First-principles data

Task: estimate the HISS result for the V_O-Ga_Hf associate in ordered Hf0.5Zr0.5O2 (space group Pc, #7) (on the O site with 2 Hf + 1 Zr neighbours at a mean 2.11 Å, net spin 0 μB at charge +1 and 1 μB at charge 0, in a metastable form at charge +1) (remark: one charge is never the lowest (negative U); the host also self-traps holes; such barriers missed their lab check, and real ones can be far lower).
Answer: classical capture barrier from the configuration-coordinate curves (hole capture at charge 0) 1.74 eV and Marcus capture barrier (hole capture at charge 0) 1.92 eV

Task: estimate the DFT-r2SCAN result for S substituting for Co at the coincidence interface of B20 CoSi(001) with bcc Ta(110) (one solute atom per 1.15 nm², matched at 6:15 surface cells, rotated by 1°, Ta strained by 2.7% and -3.2%) (remark: not checked against measurements; an idealized interface, with no sites tried inside the Ta; r2SCAN probably overstates its magnetism; a lower, rearranged form isn't counted; the host has moments that may be an artifact; the interface was relaxed in a higher electronic state; a lower, rearranged form on a fracture surface isn't counted; the conductor would break within itself first).
Answer: free-surface segregation energy from a substitutional site in bulk CoSi (negative if bound) (solute on the CoSi fracture surface) -5.29 eV

Q: What does r2SCAN with HSE06 band edges give for Se on O's site in cubic SrTiO3 (space group Pm-3m) (with the pure elements as reservoirs) (remark: not checked against measurements)?
A: The formation energy with Fermi level in mid gap is 6.06 eV and the most stable charge with Fermi level in mid gap is 0.00 e.

Q: What does PBEsol ΔSCF on r2SCAN+rVV10 geometries give for a surface As atom (bonded to Ga and In, and to N of the adsorbate; 1.2 Å above the adsorbate-free surface's top heavy atom) beside reacted NF3 (split into F2N (on As) and F (on Ga and In)) on bare In0.5Ga0.5As(110) (coverage 0.69 per nm²) (remark: its lab check passed, but had no case like this; the alloy is an ordered stand-in; its calibration, in a metal, may not carry over; other products may be lower)?
A: The core-level As 3d5/2 binding energy (from the vacuum level of the adsorbate-free surface, calibrated to one measured line) is 46.06 eV.

Q: What does RPBE on r2SCAN geometries give for Rh impurity in MoC (space group P-6m2, #187) (rich limits set by the pure elements or spontaneous vacancies, ignoring other compounds) (remark: not checked against measurements)?
A: The equilibrium activation energy of diffusion as an interstitial, from its most stable site (Mo-rich) is 7.92 eV and the equilibrium activation energy of diffusion as an interstitial, from its most stable site (C-rich) is 8.28 eV.

Q: What does CCSD(T)//ωB97X-D3(BJ) give for the gas-phase ion-pair formation e⁻ + MoCpMe(CO) → MoCp(CO)⁺ + CH3⁻ + e⁻ (remark: not checked against measurements; some of this molecule's thresholds have a large triples correction; a ground state's spin is unsure)?
A: The thermochemical threshold energy at 0 K is 8.85 eV.

Q: What does HISS give for a Ga vacancy with added H near the interface of amorphous SiO2 on β-Ga2O3(-201) (2.5 Å into the β-Ga2O3 from interface 1) (remark: one site in one model; a metastable level in HSE06; includes a wider rearrangement of the stack; the same calculation in HSE06 missed its lab check)?
A: The transition level above valence band of β-Ga2O3 (0/-1) is 3.31 eV.

Task: estimate the r2SCAN+rVV10//rev-vdW-DF2 result for *SiHF2 → *SiF2 + *H over Ir(100) (remark: the same calculation in rev-vdW-DF2 missed its lab check; the saddle is mainly another motion than the bond's breaking).
Answer: activation barrier from the adsorbed reactant 0.02 eV

Q: What does PW6B95-D3(BJ)//ωB97X-D3(BJ) give for gaseous Ni(SiCl3)(tmeda)Cl (tmeda: tetramethylethylenediamine) (remark: a ground state's spin is unsure)?
A: The energy of the singlet relative to the triplet is 10.6 kJ/mol.

Task: estimate the r2SCAN+rVV10 result for the reaction O-SiHCl2* + OH → O-SiCl2* + H2O (hydrogen abstraction by a radical; following O-H* + SiHCl3 → O-SiHCl2* + HCl; the grafted Si is bonded to one O of the surface) on α-cristobalite SiO2(101) with 4.9 single silanols per nm² (1.63 nm² cell) (remark: the saddle covers only a later part of the step).
Answer: change in the cell's outward dipole (at the transition state, from the surface before the step) 0.18 e Å

Task: estimate the r2SCAN+rVV10 result for one CH4 molecule on monolayer h-BN (free-standing) with a bicyclic 10-atom pore, one H on each of its 8 edge atoms (the relaxed defect's two sides differ, and one is called the upper, in its physisorption well on the upper side on the way in).
Answer: height of its centre of mass above the sheet's mid-plane 2.02 Å, lateral distance of its centre of mass from the defect's centre 0.15 Å, Bader charge of the molecule 0.00 e, shortest distance from the molecule's C to the sheet's H 2.86 Å, shortest distance from the molecule's H to the sheet's H 2.41 Å and longest C-H bond length in the molecule 1.092 Å

Task: estimate the r2SCAN on HSE06 geometries result for Ga on P's site in zinc-blende GaP (space group F-43m) (charge 0, spin 1, about C3v symmetry, nucleus: Ga with 3 P at 2.33 to 2.36 Å and 1 Ga at 2.50 Å, 2.5 Å from the atom with the most spin, mean of 3 alike) (remark: the ground state is unsure; the isotropic part lacks core polarization; in a test radical the isotropic part was over 25% off the all-electron value).
Answer: isotropic ⁶⁹Ga hyperfine coupling a 162 MHz and axial ⁶⁹Ga hyperfine coupling b (A∥ = a + 2b) 32.0 MHz